Computed values

According to r2SCAN with HSE06 band edges, interstitial H in Cu2CdSiSe4 (Pmn21) (in the growth that favours it most) has a formation energy with Fermi level in mid gap of 1.83 eV.

According to r2SCAN with HSE06 band edges, O vacancy in ZnSe2O5 (Pbcn) (site 8d at 0.2 0.21 0.16, in equilibrium with the phases into which the crystal would decompose) (remark: further charges may be stable) has a formation energy with Fermi level in mid gap of 1.29 eV.

At the r2SCAN with HSE06 band edges level, a H interstitial defect in RbBS3 (P21/c) (at the defect's most favorable μ limit) shows a formation energy with Fermi level in mid gap of 1.16 eV.

At the r2SCAN with HSE06 band edges level, a Sb-on-Sn substitution in SrZnSn(PO4)2 (P-1) (at the defect's most favorable μ limit) (remark: further charges may be stable) shows a formation energy with Fermi level in mid gap of 1.35 eV.

According to r2SCAN with HSE06 band edges, a H interstitial defect in calcium metagermanate (P-1) (at the defect's most favorable μ limit) has a formation energy with Fermi level in mid gap of 0.15 eV.

According to r2SCAN+rVV10 with HSE06 band edges, Te on the Cd site in ordered Cd0.5Zn0.5Te (R3m) (at the defect's most favorable μ limit) has a formation energy with Fermi level in mid gap of 1.74 eV.

At the r2SCAN with HSE06 band edges level, an Al monovacancy in barium aluminum niobate (Fm-3m) (at the defect's most favorable μ limit) shows a formation energy with Fermi level in mid gap of 1.14 eV.

According to r2SCAN+rVV10 with HSE06 band edges, a Zn monovacancy in wurtzite zinc telluride (P63mc) (at the defect's most favorable μ limit) has a formation energy with Fermi level in mid gap of 0.12 eV.

According to r2SCAN+rVV10 with HSE06 band edges, Mg on Ac's site in AcBi3S6 (P21/m) (in the growth that favours it most) has a formation energy with Fermi level in mid gap of 1.28 eV.

According to r2SCAN+rVV10 with HSE06 band edges, a Co-on-Dy substitution in KDyS2 (R-3m) (at the defect's most favorable μ limit) (remark: further charges may be stable) has a formation energy with Fermi level in mid gap of 1.27 eV.

At the r2SCAN with HSE06 band edges level, a N-on-O substitution in dysprosium sesquioxide (Ia-3) (at the defect's most favorable μ limit) shows a formation energy with Fermi level in mid gap of 1.75 eV.

At the r2SCAN with HSE06 band edges level, a Zn monovacancy in Ba2ZnO3 (C2/c) (at the defect's most favorable μ limit) (remark: further charges may be stable) shows a formation energy with Fermi level in mid gap of 0.45 eV.

At the r2SCAN+rVV10 with HSE06 band edges level, a Sb monovacancy in ordered AlSb0.5As0.5 (P-4m2) (at the defect's most favorable μ limit) (remark: further charges may be stable) shows a formation energy with Fermi level in mid gap of 2.62 eV.

At the r2SCAN+rVV10 with HSE06 band edges level, S on the Ge site in ordered GeSe0.5S0.5 (Pmc21) (2b lattice site, (x, y, z) = (0.5, 0.36, 0.25), growth limit where this defect forms most easily) (remark: further charges may be stable) shows a formation energy with Fermi level in mid gap of 1.77 eV.

According to r2SCAN+rVV10 with HSE06 band edges, the Rb self-interstitial in RbNaS (P4/nmm) (at the defect's most favorable μ limit) has a formation energy with Fermi level in mid gap of 0.75 eV.

According to r2SCAN with HSE06 band edges, a N-on-Sb substitution in half-Heusler ScPdSb (at the defect's most favorable μ limit) (remark: further charges may be stable) has a formation energy with Fermi level in mid gap of 4.79 eV.

At the r2SCAN with HSE06 band edges level, a Mg-on-Al substitution in strontium dialuminate (C2/c) (8f (0.12, 0.44, 0.77), growth conditions giving the lowest defect formation energy) shows a formation energy with Fermi level in mid gap of 0.68 eV.

According to r2SCAN with HSE06 band edges, a N-on-O substitution in rhombohedral BiAlO3 (R3c) (at the defect's most favorable μ limit) has a formation energy with Fermi level in mid gap of 3.33 eV.

According to r2SCAN+rVV10 with HSE06 band edges, an In monovacancy in AgZnInSe3 (Cm) (at the defect's most favorable μ limit) (remark: further charges may be stable) has a formation energy with Fermi level in mid gap of 1.84 eV.

According to r2SCAN with HSE06 band edges, a C monovacancy in T2-MgAl2C2 (P-3m1) (at the defect's most favorable μ limit) has a formation energy with Fermi level in mid gap of 2.18 eV.

According to r2SCAN+rVV10 with HSE06 band edges, Ba vacancy in BaAgSb (P63/mmc) (in the growth that favours it most) has a formation energy with Fermi level in mid gap of 0.78 eV.

According to r2SCAN with HSE06 band edges, a Sn-on-In substitution in MgZrIrIn (F-43m) (at the defect's most favorable μ limit) has a formation energy with Fermi level in mid gap of 0.34 eV.

At the r2SCAN with HSE06 band edges level, the Cu self-interstitial in ilmenite-type CuVO3 (R-3) (at the defect's most favorable μ limit) shows a formation energy with Fermi level in mid gap of 2.10 eV.

At the r2SCAN+rVV10 with HSE06 band edges level, a Li-on-Zn substitution in ZnBeTe2 (Pmn21) (at the defect's most favorable μ limit) shows a formation energy with Fermi level in mid gap of -0.41 eV.